First-principles data

Q: What does transition-state theory on r2SCAN+rVV10 give for NH3 adsorbed on a full inhibitor layer of bis(dimethylamino)dimethylsilane (bound by SiMe2(NMe2)2 + H* → SiC4H12N* + C2H7N; 2.1 per nm²) on amorphous SiO2 with 4.1×10¹⁴ OH/cm² (10 Pa gas pressure, 1.45 nm² cell) (remark: this method missed its lab check on layers' densities and losses; one patch of a glass that a learned potential made; the slab has a lower form)?
A: The log10 θeq of the intact molecule at 250 °C, neglecting reactions is -7.8.

Task: estimate the LC-ωPBE-D3(BJ)/SMD//B3LYP-D4 result for NH4⁺-assisted Si–Ge cleavage by aqueous HF2⁻ in the Si(GeH3)(OH)2-GeH3 model of SiGe (extra explicit H2O: 3, etchant: 1 mol/L, preassociated, mechanism: associative) (remark: this method missed its lab check; the change with temperature is unreliable; ωB97M-V's barriers for Ge and SiGe are far above those from measured etch rates).
Answer: decadic logarithm of the Eyring–Polanyi rate per bond in s⁻¹ at 80 °C with the pre-formed etchant complex at 1 mol dm⁻³ 2.2

Task: estimate the DD-r2SCAN result for Li on Al's site in wurtzite AlN [P63mc] (in its lowest form at each charge) (remark: not checked against measurements).
Answer: minimum eigenvalue of the elastic dipole tensor P(q = -1), electron chemical potential at the VBM (positive for a defect that expands the host) -4.3 eV, middle eigenvalue of the elastic dipole tensor, charge state -1, EF at the valence band maximum (positive for lattice expansion) 10.8 eV and maximum eigenvalue of the elastic dipole tensor Pij for q = -1 and EF = E_VBM (positive = expansive) 10.8 eV

Task: estimate the r2SCAN+rVV10 result for the reaction CoCp2 → Co(C5H5)* + C5H5* (CoCp2 = bis(cyclopentadienyl)cobalt) at a full inhibitor layer of acetylacetone (enol) (bound by Hacac → C5H7O2* + ½ H2; 2.7 per nm²), less one molecule per cell, on Cu(111) (clean surface) (in-plane cell area 1.48 nm²) (remark: an unconfirmed saddle; the inhibitors move aside, over an unknown barrier).
Answer: q_Bader of the reacting Cu atom at the transition state 0.10 e and q_Bader of the reacting Co atom at the transition state 0.76 e

Task: estimate the HSE06 result for the Va_As defect in ZB gallium(III) arsenide (M_tot = 1 μ_B at q = 0, M_tot = 0 μ_B at q = -1) (remark: one charge is never the lowest (negative U)).
Answer: (0/-) acceptor level above the valence band 0.65 eV and (0/-) acceptor level below the conduction band 0.70 eV

Q: What does PBEsol give for wurtzite GaN with Mg on 6.25% of the cation sites and compensating vacancies on 2.08% of the N sites (zero pressure, single Ga45Mg3N47 SQS realization, uniform (no nucleation or domain walls) switching through the layered hexagonal structure) (remark: the same calculation in r2SCAN+rVV10 missed its lab check; real films switch at far lower fields)?
A: The intrinsic coercive field from the maximum slope of the switching path, forward is 39.4 MV/cm and the ideal coercive field from the steepest point of the switching energy profile, backward is 40.8 MV/cm.

Task: estimate the r2SCAN on r2SCAN+rVV10 geometries result for an F atom (bonded to 2 Al of the surface) of reacted NF3 (split into NO (with O from the slab, with no bond to the surface) and 3 × F (on Al)) on amorphous Al2O3 bearing 7.2 fluorine atoms per square nanometer (surface coverage 0.90 nm⁻²) (remark: one small patch, and a learned potential made the glass; the surface is metastable, as it has a lower form; other products may be lower).
Answer: ground-state q_Bader(F) -0.90 e, Bader charge on F in the core-hole state, including the charge of the hole -0.08 e and number of electrons gained by the adsorbate on core-hole formation from Bader analysis, which overestimates the charge transfer 0.18

Task: estimate the r2SCAN+rVV10 result for antipolar Pbca-Hf0.5Zr0.5O2 with 6.25% of the host cations replaced by yttrium and 1.56% of the oxygen sites left vacant to compensate (epitaxially strained to the (111) plane of the polar phase at 0% biaxial strain, in its own lowest-energy orientation, single Hf15Zr15Y2O63 SQS).
Answer: mean atomic charge of Y from Bader analysis 2.24 e, mean atomic charge of Hf from Bader analysis 2.73 e, mean atomic charge of Zr from Bader analysis 2.69 e and mean atomic charge of O from Bader analysis -1.36 e

Q: What does HSE06 on r2SCAN geometries give for a Zn atom (bonded to 4 O at 1.94 to 2.08 Å) in amorphous Ga-Zn oxide (Ga:Zn = 1:5) (defect-free, quenched sample 2) (remark: such values missed their lab check; a learned potential made the glass)?
A: The ⁶⁷Zn NMR quadrupolar coupling parameter C_Q is 23.2 MHz.

Q: What does r2SCAN+rVV10 give for an unsupported 6-cation-layer (001) slab cleaved from ferroelectric o-HfO2 (Pca21) (bulk P ∥ c, 1×2 cell, 2 × [OH⁻(ads) on the +P face, H⁺(ads) on the −P face] + 2 Dy_Hf + 1 V_O per 52 Å² cell, central layers doped) (remark: not checked against measurements; the doped film is only metastable)?
A: The mean effective coordination number (ECoN) of Dy is 5.8, the ⟨d_bond⟩ of Dy is 2.240 Å, the avg. Dy partial charge (Bader) is 2.09 e, the Dy–Dy nearest-neighbour separation is 3.42 Å, the closest Dy-to-O-vacancy distance is 1.94 Å and the mean per-bond change in bond vector at large distances from the dopants is 0.14 Å.

Q: What does r2SCAN ΔSCF give for a Ga atom (neighbours O at 1.82, 1.83, 1.86 and 1.92 Å; nearest metal Zn at 3.03 Å; 2.09 Å from the defect) at an O vacancy (charge +2; the missing O was bonded to 1 In, 2 Ga and 1 Zn; nearest metals Ga at 2.1 Å, Ga at 2.2 Å, In at 2.7 Å, Ga at 3.0 Å and Zn at 3.1 Å) in In-Ga-Zn oxide (amorphous, 2:1:1 metal atomic ratio) (remark: not checked against measurements; a learned potential made the glass; includes a lasting rearrangement of the glass; without the cell's charged background, about 0.2 eV higher per unit of positive charge)?
A: The Ga 2p chemical shift in binding energy, referenced to the average of all Ga sites in the defect-free film is 0.15 eV.

Task: estimate the ωB97M-V//ωB97X-D3(BJ) result for the gas-phase ion-pair formation e⁻ + GaCl2(OH2) → GaCl(OH2)⁺ + Cl⁻ + e⁻ (remark: not checked against measurements).
Answer: 0 K thermochemical limit for the reaction 7.35 eV

Q: What does CCSD(T)//ωB97X-D3(BJ) give for the gas-phase dissociative ionization e⁻ + MoH2F3 → MoH2F2 + F⁺ + 2 e⁻ (remark: not checked against measurements; a ground state's spin is unsure)?
A: The 0 K thermochemical limit for the reaction is 21.71 eV.

Q: What does r2SCAN give for Si substituting for Al at the Σ5 (210)[001] symmetric tilt grain boundary in RuAl with the CsCl structure (X_Al substitutional at the GB, distance to GB plane 0.2 Å, one X atom per 1.19 nm²) (remark: not checked against measurements)?
A: The ΔE_seg from a substitutional site in bulk RuAl (negative = attractive) is -0.09 eV.

Q: What does rev-vdW-DF2//r2SCAN+rVV10 give for SiH2(NEt2)2 adsorbed on hydroxylated rutile SnO2(110), with 4.7 terminal OH and 4.7 bridging OH per nm² (coverage 0.58 per nm², reacted: SiC8H23N2 (with H from the surface, on O)) (remark: not checked against measurements; depends on the slab's thickness; other products may be lower)?
A: The reactive adsorption energy from the gas (negative if exothermic) is -1.00 eV.

Q: What does CCSD(T)//ωB97X-D3(BJ) give for the gas-phase dissociative electron attachment e⁻ + NHMe → CH3 + NH⁻ (parent molecule: methylaminyl radical) (remark: not checked against measurements)?
A: The 0 K thermochemical limit for the reaction is 2.94 eV.

Task: estimate the rev-vdW-DF2 result for CH2CH(CH)O adsorbed on Ir(211).
Answer: nearest-neighbour C_ads–Ir_surf distance 2.05 Å, nearest-neighbour O_ads–Ir_surf distance 2.08 Å, max. C-H bond length (adsorbate) 1.11 Å, longest C-C bond length in the adsorbate 1.52 Å and d(C–O) in the adsorbate 1.45 Å

Task: estimate the rev-vdW-DF2 result for the reaction Ru(cyclo[C(CHCH3)CHCHCHCHCH])* → Ru* + cyclo[C(CHCH3)CHCHCHCHCH]* on Ru(0001).
Answer: Ru–C distance in the transition state, breaking bond 2.18 Å, TS imaginary mode frequency with a frozen slab (absolute value) 73 1/cm, total net Bader charge of the adsorbed species in the TS geometry -0.50 e and ZPE difference between transition state and initial state -0.02 eV

Task: estimate the HSE06+rVV10 on r2SCAN+rVV10 geometries result for one Al atom on free-standing monolayer 1H-MoSe2 with two Se vacancies, one in each face and as close as they can be (remark: the same calculation in r2SCAN+rVV10 missed its lab check).
Answer: −ΔE_ads at the most stable site, relative to the free atom 2.95 eV, relative energy of the permeation transition state (reference: isolated atom) -1.45 eV, relative energy of the deepest site (zero: adatom on pristine sheet) -1.46 eV and energy at the top of the pass-through path measured from the adatom state on the pristine monolayer 0.03 eV

Task: estimate the DD-RSH-CAM result for the Ti_i defect in bixbyite indium sesquioxide (remark: a lower state may be missing; this method missed its lab check on levels).
Answer: free-to-bound emission linewidth at 300 K (hole capture in charge state +3) 0.77 eV

Q: What does r2SCAN+rVV10 give for a C atom (in C6H16HfN2; bonded to 2 H, N and C; one of 2 alike) of the adsorbed product of the step N-H* + N-Hf(NEtMe)3* → (N)2Hf(NEtMe)2* + HNEtMe (earlier: Hf(NEtMe)4 binds at N-H and loses NEtMe as HNEtMe) on NH2/NH-terminated β-Si3N4(0001) with 6.0 NH2 nm⁻² and 6.0 NH nm⁻² (surface coverage 0.67 nm⁻²) (remark: the product may have lower forms)?
A: The C-H bond length (min) is 1.09 Å, the longest C-H bond distance is 1.10 Å, the d(C–N) is 1.45 Å, the C–C bond length is 1.53 Å and the perpendicular height above the outermost heavy atom of the adsorbate-free substrate is 2.2 Å.

Q: What does PBEsol ΔSCF on r2SCAN+rVV10 geometries give for an O atom (bonded to O, and to 2 Rh of the surface) of intact adsorbed O2 on bare Rh(111) slab (surface coverage 1.01 nm⁻²) (remark: not checked against measurements)?
A: The ΔBE(O 1s) vs. O bonded to 2 H in gas-phase H2O, after adding the work function Φ of the adsorbate-free surface is -3.06 eV.

Q: What does PBEsol + Boltzmann transport give for β-WB [Cmcm] (remark: the same calculation in r2SCAN missed its lab check)?
A: The ρa(673 K), phonon-limited is 40.0 μΩ-cm, the b-axis phonon-limited resistivity at 673 K is 30.7 μΩ-cm, the ρc(673 K), phonon-limited is 28.6 μΩ-cm and the direction-averaged phonon-limited resistivity at 673 K is 32.4 μΩ-cm.

Q: What does ωB97M-V//ωB97X-D3(BJ) give for the gas-phase dissociation Ir(acac)(chd)⁺ → Ir(acac) + chd⁺ (acac: acetylacetonato, chd: 1,3-cyclohexadiene) (remark: not checked against measurements)?
A: The D(0 K) is 5.34 eV.

Task: estimate the HSE06 (relaxed in HSE06) result for N on O's site in amorphous In-Zn oxide (In:Zn = 1:5) (at an O site originally bonded to Zn at 2.08 Å, Zn at 2.08 Å, In at 2.20 Å, In at 2.31 Å) (remark: a learned potential made the glass; not checked against measurements, and a related check on crystals missed; one site in one model).
Answer: correlation energy U -0.26 eV

Task: estimate the a collision-limit estimate on ωB97M(2)//PBE0-D3(BJ) with Lindemann falloff result for the gas-phase reaction Zn(C2H5)(acac) → Zn(acac) + C2H5 (acac: acetylacetonate) (remark: not checked against measurements).
Answer: decadic logarithm of the maximum rate coefficient in s⁻¹ at 300 °C in 100 Pa of N2 -6.8

Task: estimate the r2SCAN+rVV10 result for the reaction BuPO3H2 → O2P(OH)Bu* + H* (by O-H scission; BuPO3H2 = butylphosphonic acid) on Mo native oxide, modeled as a-MoO3 with 4.1 OH/nm² (in-plane cell area 1.46 nm²) (remark: not checked against measurements; one patch of a glass that a learned potential made; the path is probably at a poor site).
Answer: reaction energy with the products still adsorbed, referenced to the separated reactants -1.46 eV

Task: estimate the r2SCAN+rVV10 result for an unsupported 3-cation-layer (010) slab cleaved from ferroelectric o-ZrO2 (Pca21) (polar axis [001], no adsorbates) (remark: not checked against measurements; it may have no barrier to the lower form; only metastable).
Answer: fraction of the bulk polar displacement present at the slab centre, along the bulk polar direction 76 %, magnitude of the in-plane cation–anion polar displacement at the film center 0.224 Å and abs. OOP polar displacement, cations vs. anions, film center 0.021 Å

Task: estimate the HSE06 on r2SCAN geometries result for an In atom (with a share of the trapped electrons; neighbours O at 2.14, 2.28, 2.29, 2.37 and 2.50 Å; nearest metal Zn at 2.75 Å; 2.65 Å from the defect) at interstitial H (charge -1; as a hydroxyl; nearest metals Zn at 2.4 Å, Ga at 2.4 Å, Ga at 2.5 Å, In at 2.7 Å and Zn at 2.7 Å) in melt-quenched amorphous InGaZnO4 (quench rate 270 K/ps) (remark: such values missed their lab check, which had only other elements; a learned potential made the glass; the structure isn't a minimum in HSE06; it may ionize in a larger cell; metals trap two of the electrons, and in HSE06 such forms are almost never as stable as charge +1).
Answer: C_Q (e²qQ/h) of ¹¹⁵In -317 MHz and quadrupole asymmetry parameter η 0.56

Task: estimate the PBEsol on rescaled r2SCAN geometries (VASP) result for sulfur replacing phosphorus at the intrinsic stacking fault on the (111) plane in InP (indium(III) phosphide) [F-43m, cubic] (net charge +1, measured from its energy in the bulk on whichever side of the polar fault is lower in energy) (remark: not checked against measurements; uncertain by about 0.005 eV from the potential step across the fault).
Answer: relative defect energy ΔE at a hexagonal (h) site 0.4 Å from the fault mid-plane towards the anion-polar face 0.007 eV and site energy at 3.0 Å from the fault center toward the cation face (hexagonal stacking) -0.006 eV

Q: What does r2SCAN+rVV10 give for Y-substituted wurtzite GaN (8.33% cation-site substitution) ((0001) film, equibiaxial strain +3%, one SQS realization, cell contents Ga44Y4N48)?
A: The volume per cation site is 24.52 Å3, the axial ratio c/a is 1.535, the u_avg (wurtzite internal parameter) is 0.3883 and the in-plane film stress, averaged over the two in-plane directions (tensile > 0) is 10.5 GPa.

In experiments on Mo (bcc, Im-3m), the mean surface energy is 2.2 J/m².
Task: estimate the r2SCAN+rVV10 on rescaled PBEsol geometries result for a (312) slab of Mo (molybdenum) [Im-3m, cubic] (miscut from (211), without reconstruction) (remark: not checked against measurements).
Answer: surface energy σ 3.60 J m⁻²